{"formula": "hcp lead", "xc": "WC", "D(E) averaged from about 0.2 eV below to about 0.2 eV above EF [states/eV per atom]": 0.564}
{"formula": "tungsten mononitride", "sg": "P63/mmc, No. 194", "xc": "PBEsol", "D(E) averaged from about 0.2 eV below to about 0.2 eV above EF [states/eV per atom]": 0.391, "mean carrier speed at the Fermi energy [10⁵ m/s]": 8.143}
{"formula": "Ge2Mn2O5", "sg": "P-3m1", "xc": "LDA", "D(E) averaged from about 0.2 eV below to about 0.2 eV above EF [states/eV per atom]": 0.461, "spin polarization near the Fermi level [%]": -68.20, "maximum site-projected spin moment [μ_B]": 2.636}
{"formula": "WNb2", "sg": "P-3m1, No. 164", "case": "(0001) plane strained biaxially by -0.5%", "xc": "PBEsol", "D(E) averaged from about 0.2 eV below to about 0.2 eV above EF [states/eV per atom]": 0.889, "strain energy [meV per atom]": 0.330, "average of the two in-plane principal stresses (tension taken as positive) [GPa]": -0.963}
{"formula": "zirconium carbide", "sg": "P63/mmc, No. 194", "case": "input structure in space group P63/mmc", "xc": "PBE", "D(E) averaged from about 0.2 eV below to about 0.2 eV above EF [states/eV per atom]": 0.169, "mean carrier speed at the Fermi energy [10⁵ m/s]": 6.044, "energy difference ΔE vs. the rock salt (B1) structure [meV per atom]": 169.5}
{"formula": "titanium monosilicide", "sg": "Cmmm, No. 65", "case": "(100) plane strained biaxially by +2.4%", "xc": "WC", "D(E) averaged from about 0.2 eV below to about 0.2 eV above EF [states/eV per atom]": 0.583}
{"formula": "Heusler LiAg2In", "sg": "Fm-3m, No. 225", "xc": "rSCAN", "D(E) averaged from about 0.2 eV below to about 0.2 eV above EF [states/eV per atom]": 0.265, "mean carrier speed at the Fermi energy [10⁵ m/s]": 13.03}
{"formula": "YPtGa", "sg": "P-62m, No. 189", "xc": "PBEsol", "D(E) averaged from about 0.2 eV below to about 0.2 eV above EF [states/eV per atom]": 0.675}